Computed values

Ca1 Sn4 Zn1 in Immm by r2SCAN → average volume per atom 26.1 A^3/atom
Ba2 Co1 O6 Os1 in I4/mmm by PBEsol (remark: not the ground state) → average volume per atom 12.6 A^3/atom
Ca1 Cu6 Si2 in P4/mmm by HSE06 → average volume per atom 14.5 A^3/atom
C1 Ge1 Pb2 in R3m, +1.5% [0001] uniaxial strain by r2SCAN → average volume per atom 25.4 A^3/atom